DFT results

| formula | symmetry | case | method | d(B–N) of the most stretched bond at tensile strain ε = 12.5% [Å] | d(B–N) of the most stretched bond at tensile strain ε = 15% [Å] | d(B–N) of the most stretched bond at tensile strain ε = 17.5% [Å] | d(B–N) of the most stretched bond at tensile strain ε = 20% [Å] | d(B–N) of the most stretched bond at tensile strain ε = 22.5% [Å] | d(B–N) of the most stretched bond at tensile strain ε = 25% [Å] |
|---|---|---|---|---|---|---|---|---|---|
| boron nitride (BN) | F-43m | tensile loading in the [100] direction, uniaxial stress state | r2SCAN meta-GGA | 1.619 | 1.632 | 1.646 | 1.662 | 1.678 | 1.695 |